r2SCAN gives Mo3Ge2Si4(031) [Immm] a work function φ of 5.03 eV. HSE06 gives GeSi7 [R-3m] a calculated minimum vertical gap between the valence and conduction bands of 1.08 eV, a calculated electronic band gap Eg with SOC included of 1.05 eV, a crystallographic density Dx of 2.73 g/cc and an energy above the convex hull of competing phases of 6 meV/atom.